Simulation summary

Crystal	Functional	Shortest C-Ru distance (adsorbate C, surface Ru) [Å]	Shortest O-Ru distance (adsorbate O, surface Ru) [Å]	max. C-C bond length (adsorbate) [Å]	C–H bond distance in the adsorbate [Å]	C–O bond distance in the adsorbate [Å]
CH₂C(C)O/Ru(101̄1)	rev-vdW-DF2	2.08	2.18	1.46	1.09	1.38